First-principles data

[r²SCAN+rVV10] bismuth diselenide (BiSe2) in C2/m: atomic volume = 27.8 A^3/atom
[r²SCAN+rVV10] AsIrSe in Pca21, spin polarisation off: formation enthalpy = -0.63 eV/atom
[r²SCAN+rVV10] CsNd4Rb2Te8Tl in C2/m: shear modulus = 18 GPa, Young's modulus = 45 GPa
[r2SCAN meta-GGA] Cu15ScY2 in P6/mmm: net spin moment = 0.00 Bohr magnetons per atom
[r²SCAN+rVV10] PS2 in P-3m1: atomic volume = 18.1 A^3/atom
[r²SCAN+rVV10] Ba3Bi4 in P213: formation enthalpy = -0.92 eV/atom
[r²SCAN+rVV10] NaCl-type zirconium monoarsenide: net spin moment = 0.00 Bohr magnetons per atom
[r2SCAN meta-GGA] BIr3Sc in Pbam: theoretical VBM–CBM gap = 0.00 eV
[r2SCAN meta-GGA] S4Y3 in I4/mmm, (100) facet: surface energy per unit area = 0.56 J/m2
[DFT (PBEsol)] MoZn2 in P63/mmc, (21-30) facet: surface energy per unit area = 2.02 J/m2
[HSE06, of the electrons alone, at long wavelengths] CaN5OTa3 in P31: refractive index = 2.814, birefringence magnitude = 0.151
[derived from AMSET without the carriers' screening of phonons (r²SCAN's bands fitted to HSE06's, with spin-orbit coupling), and from the phonons' Boltzmann equation (r²SCAN)] CdZnSb2 in Pca21, temperature: 300: ZT_max (p-type, T = 600 K, κph scaled from 300 K) = 1.26
[r²SCAN+D4] SiSe in Cmc21: highest directional κL at room temperature (r2SCAN+vdW) = 15.1 W/m·K
[r²SCAN+D4] TeS in P3221: formation enthalpy = 0.05 eV/atom
[r2SCAN meta-GGA] CoN2Ti in I-42d: net spin moment = 0.00 Bohr magnetons per atom
[r²SCAN+rVV10] Be2Se3Zn in R3m, temperature: 300, grain: 20: r2SCAN-BTE phonon thermal conductivity at room temperature, maximised over all directions = 28.10 W/m·K, r2SCAN-BTE orientationally averaged lattice thermal conductivity at room temperature in the isotopically pure limit = 27.81 W/m·K, proportion of heat-carrying phonon scattering due to four-phonon interactions in an r2SCAN BTE calculation at room temperature = 9.2 %, Λ50 at room temperature (phonon BTE, r2SCAN) = 97.1 nm, r2SCAN phonon thermal conductivity in the a direction at room temperature from Boltzmann transport theory = 28.10 W/m·K, b-axis lattice thermal conductivity at room temperature from the Boltzmann transport equation with r2SCAN = 28.10 W/m·K